DFT results

Compound; Space group; Theory; Remark; Result
AlAsSb (Sb content 56.25%)/InAsP (P content 12.5%) heterojunction, coherently strained to (001)-oriented In0.5Al0.5As; -; HSE06 with spin–orbit coupling; -; "CBM of InAs0.875P0.125 relative to AlAs0.4375Sb0.5625 -0.998 eV; VBM of AlAs0.4375Sb0.5625 relative to InAs0.875P0.125 -0.0180 eV; theoretical band gap Eg of AlAs0.4375Sb0.5625 1.46 eV; theoretical band gap Eg of InAs0.875P0.125 0.448 eV"
P-3m1 CaMg2Bi2(0001) on F-43m InP(111)B, fit 2; -; r2SCAN+rVV10 with HSE06 band edges; -; "VBM of CaMg2Bi2 relative to InP 0.685 eV; CBM of CaMg2Bi2 relative to InP -0.127 eV"
face-centered cubic Pb(111) deposited on trigonal SrMg2Sb2(0001); -; r2SCAN+rVV10 with HSE06 band edges; this method failed a lab check: a barrier's change between two metals on one substrate; "barrier height ΦBn 0.722 eV; barrier height ΦBp 0.572 eV"
D03 Fe3Ga; -; r²SCAN; -; "lattice mismatch strain on Si(111) (best symmetry-preserving match) 6.0 %; smallest commensurate supercell area on Si(111) with at most 2% strain 167 Å²; ε_misfit for the best simple lattice match to Si(111) without symmetry breaking 6.0 %; ε_misfit on Si(111) (best simple lattice match) 6.0 %"
P-3m1 Li2CeN2(0001) on P-3m1 MgCl2(0001); -; r2SCAN+rVV10 with HSE06 band edges; -; "VBM of Li2CeN2 relative to MgCl2 5.84 eV; CBM of Li2CeN2 relative to MgCl2 1.52 eV"
SrAu2; P6/mmm; r²SCAN; -; heat of formation -0.8 eV per atom
cubic TiPtGe(110) on a chalcopyrite CuInTe2(110) substrate; -; r2SCAN+rVV10; -; "ideal work of separation 2.01 J m⁻²; minimum interfacial distance 2.39 angstrom; interfacial dipole -0.0264 eV"
rutile-type IrO2(100) on an α-V3S(100) substrate, fit 2; -; r2SCAN+rVV10; -; "ideal work of separation 5.14 J m⁻²; minimum interfacial distance 1.82 angstrom; work function difference (IrO2 minus V3S) 2.29 eV"
face-centered cubic Pb(100) on a cubic TiIr3(100) substrate; -; r2SCAN+rVV10; -; "ideal work of separation 2.93 J m⁻²; minimum interfacial distance 2.76 angstrom; work function difference (Pb minus TiIr3) -1.36 eV"
monoclinic HfZrO4(001) [ferroelectric hafnia (100)] on a rhombohedral Bi2Te2S(0001) substrate; -; r2SCAN+rVV10; -; "ideal work of separation 0.318 J m⁻²; minimum interfacial distance 3.17 angstrom; interfacial dipole 0.306 eV"
Zn(0001) on TiN(001) (rock salt structure); -; r2SCAN+rVV10; -; "ideal work of separation 1.19 J m⁻²; adhesion energy Wad (capped at twice the metal's surface energy) 1.15 J m⁻²; θc 0 °; interfacial spacing d 2.66 angstrom"
face-centered cubic Pt(111) on an orthorhombic YCuS2(100) substrate; -; r2SCAN+rVV10; this method failed a lab check: work of separation; ideal work of separation 1.80 J m⁻²
tetragonal WB(001) on a triclinic In4Sn3O12(01-1) substrate; -; r2SCAN+rVV10; -; "minimum interfacial distance 1.39 angstrom; interfacial dipole -0.801 eV"
orthorhombic Ag3Sn(001) on a cubic LiBr(100) substrate; -; r2SCAN+rVV10; -; "minimum interfacial distance 3.00 angstrom; interfacial dipole 0.505 eV"
MgCu2-type ZrW2(111) on a tetragonal CuAl2(110) substrate; -; r2SCAN+rVV10; -; "ideal work of separation 4.58 J m⁻²; minimum interfacial distance 2.58 angstrom; work function difference (ZrW2 minus CuAl2) 0.379 eV"
hexagonal Mg(10-11) on a rhombohedral CdCN2(01-12) substrate; -; r2SCAN+rVV10; -; "minimum interfacial distance 2.03 angstrom; interfacial dipole 0.131 eV"
Mg2VN3; Cmc21; HSE; -; theoretical E_gap 3.1 eV
3C-Ag(100) on a hexagonal CdS(10-10) substrate; -; r2SCAN+rVV10; this method failed a lab check: work of separation; ideal work of separation 0.961 J m⁻²
Pd on an InGaP2(001) substrate; -; r²SCAN; -; interface energy per unit area -2.15 J m⁻²
stannite Cu2HgSiTe4; I-42m; r2SCAN+rVV10; -; V/N 28 Å³ per atom
chalcopyrite zinc silicon arsenide; -; r²SCAN; -; total magnetic moment per atom 0.0 μ_B/atom
cubic SrS(100) with a cubic PbS(100) overlayer; -; r2SCAN+rVV10 with HSE06 band edges; -; "VBM of PbS relative to SrS 1.74 eV; CBM of PbS relative to SrS -1.23 eV"
3C-Ag(110) on a hexagonal SrP(10-10) substrate; -; r2SCAN+rVV10; -; "minimum interfacial distance 2.48 angstrom; interfacial dipole 1.38 eV"
vacancy-ordered double perovskite Cs2ZrCl6(111) with a cubic Na2Se(111) overlayer; -; r2SCAN+rVV10 with HSE06 band edges; -; "VBM of Na2Se relative to Cs2ZrCl6 3.26 eV; CBM of Na2Se relative to Cs2ZrCl6 1.28 eV"